First-principles data

cubic Ir<sub>3</sub>RhIn<sub>4</sub> (Im-3m) by r2SCAN (remark: doubtful: the cell and its end members may not have kept one structure) -> E<sub>mix</sub> (ref. RhIn and IrIn, both Pm-3m) -3.983 meV atom⁻¹